| Compound | Symmetry | System | Theory | Result |
|---|---|---|---|---|
| RhScF6 | R-3 | O substitutional on F (O_F) | HSE | (+1/0) charge transition level above the VBM 0.72 eV; (+1/0) charge transition level below the CBM 3.60 eV; (0/−1) charge transition level above the VBM 2.68 eV; (0/−1) charge transition level below the CBM 1.64 eV |
| CuSrSF | P4/nmm | F vacancy (V_F) | r²SCAN with HSE06 band edges | (+1/0) charge transition level above the VBM 2.03 eV; (+1/0) charge transition level below the CBM 0.84 eV |